Simulation summary

At the r2SCAN+rVV10 level, monoclinic Ag₂BaSiSe₂S₂ [C2, #5] shows a Si rms displacement from equilibrium along a, ⟨u_a²⟩^(1/2), at 298 K of 0.098 Å, an rms displacement of Si along the b axis at 298 K of 0.098 Å, an rms displacement of Si along c at 298 K of 0.094 Å, a Se rms displacement from equilibrium along a, ⟨u_a²⟩^(1/2), at 298 K of 0.114 Å, an rms displacement of Se along the b axis at 298 K of 0.110 Å and an rms displacement of Se along c at 298 K of 0.105 Å. At the r2SCAN+rVV10 level, triclinic Ag₂SrSiSe₃S [P1, #1] shows a S rms displacement from equilibrium along a, ⟨u_a²⟩^(1/2), at 298 K of 0.098 Å, an rms displacement of S along the b axis at 298 K of 0.116 Å and an rms displacement of S along c at 298 K of 0.127 Å. At the r2SCAN+rVV10 level, monoclinic ordered AgGaTe₁.₅S₀.₅ [C2, #5] shows an Ag rms displacement from equilibrium along a, ⟨u_a²⟩^(1/2), at 298 K of 0.173 Å, an rms displacement of Ag along the b axis at 298 K of 0.163 Å, an rms displacement of Ag along c at 298 K of 0.186 Å, a Ga rms displacement from equilibrium along a, ⟨u_a²⟩^(1/2), at 298 K of 0.113 Å, an rms displacement of Ga along the b axis at 298 K of 0.121 Å and an rms displacement of Ga along c at 298 K of 0.121 Å. According to r2SCAN+rVV10, monoclinic AlAgP₂Se₆ [C2, #5] has a P rms displacement from equilibrium along a, ⟨u_a²⟩^(1/2), at 298 K of 0.088 Å, an rms displacement of P along the b axis at 298 K of 0.088 Å, an rms displacement of P along c at 298 K of 0.113 Å, a Se rms displacement from equilibrium along a, ⟨u_a²⟩^(1/2), at 298 K of 0.104 Å, an rms displacement of Se along the b axis at 298 K of 0.104 Å and an rms displacement of Se along c at 298 K of 0.121 Å. At the DFT (r2SCAN) level, trigonal RhBaAsO₆ [P312, #149] shows an rms displacement of Ba along c at 298 K of 0.077 Å, an rms displacement of Ba perpendicular to c at 298 K of 0.101 Å, an rms displacement of Rh along c at 298 K of 0.077 Å, an rms displacement of Rh perpendicular to c at 298 K of 0.062 Å, an rms displacement of As along c at 298 K of 0.080 Å and an rms displacement of As perpendicular to c at 298 K of 0.064 Å. According to DFT (r2SCAN), rhombohedral Al₄CdP₄Se [R3m, #160] has an rms displacement of Se along c at 298 K of 0.088 Å and an rms displacement of Se perpendicular to c at 298 K of 0.120 Å. At the r2SCAN+rVV10 level, tetragonal In₃CuP₂Te₂ [P4̄m2, #115] shows an rms displacement of Te along c at 298 K of 0.106 Å and an rms displacement of Te perpendicular to c at 298 K of 0.110 Å. According to r2SCAN+rVV10, BaAgAuGeSe4 [C2] has an Ag rms displacement from equilibrium along a, ⟨u_a²⟩^(1/2), at 298 K of 0.219 Å, an rms displacement of Ag along the b axis at 298 K of 0.164 Å, an rms displacement of Ag along c at 298 K of 0.158 Å, a Ba rms displacement from equilibrium along a, ⟨u_a²⟩^(1/2), at 298 K of 0.129 Å, an rms displacement of Ba along the b axis at 298 K of 0.117 Å and an rms displacement of Ba along c at 298 K of 0.146 Å.